## K3Ba4Sb3O (Cmcm)
r2SCAN results
theoretical density: 4.12 g/cm3
E_coh per atom: 3.11 eV/atom

## InAlTe2 (R3m)
r2SCAN results
theoretical density: 4.72 g/cm3
E_compound − E_competing phases: 13 meV atom⁻¹
E_coh per atom: 3.10 eV/atom

## La2YMg2 (I4/mmm)
PBEsol results
theoretical density: 4.70 g/cm3
E_compound − E_competing phases: 18 meV atom⁻¹
DOS(EF): 1.18 per eV per atom

## Sr3Ge2O7 (I4/mmm)
r2SCAN results
theoretical density: 5.93 g/cm3
E_compound − E_competing phases: 76 meV atom⁻¹
E_coh per atom: 5.33 eV/atom

## HfVO3 (R3c)
r2SCAN+U results
theoretical density: 7.87 g/cm3
E_compound − E_competing phases: 34 meV atom⁻¹

## ScAl2N3 (Pmn21)
r2SCAN results
theoretical density: 3.54 g/cm3
E_compound − E_competing phases: 131 meV atom⁻¹
E_coh per atom: 5.95 eV/atom

## TiMn20Si7 (R-3)
r2SCAN results
theoretical density: 7.02 g/cm3
E_compound − E_competing phases: 68 meV atom⁻¹
E_coh per atom: 3.89 eV/atom
DOS(EF): 0.38 per eV per atom

## SrCrF5 (C2/c)
r2SCAN+U results
theoretical density: 3.55 g/cm3
E_compound − E_competing phases: 25 meV atom⁻¹

## Ca2La2TeSe3 (R-3m)
r2SCAN+rVV10 results
theoretical density: 5.27 g/cm3
E_compound − E_competing phases: 91 meV atom⁻¹
E_coh per atom: 5.05 eV/atom
DOS(EF): 0.46 per eV per atom

## CdZnSb4O8 (P2)
r2SCAN+rVV10 results
theoretical density: 6.01 g/cm3
E_coh per atom: 4.09 eV/atom

## fcc Zr2Ni
r2SCAN results
theoretical density: 7.08 g/cm3
E_coh per atom: 5.56 eV/atom
DOS(EF): 1.354 per eV per atom
experiment: Zr2Ni (I4/mcm): density 7.234 g/cm³ (single crystal, 293 K)

## BaCu2GeSe4 (P3121)
r2SCAN+rVV10 results
theoretical density: 5.51 g/cm3
E_compound − E_competing phases: 10 meV atom⁻¹
E_coh per atom: 4.01 eV/atom
experiment: BaCu2GeSe4 (trigonal, P31): density 5.462 g/cm³ (single crystal, from X-ray cell)